hexagonal Ta4SnC2As (space group P-6m2, hexagonal) by PET-OMat-S (machine-learned potential) → volume 15.1 Å³/atom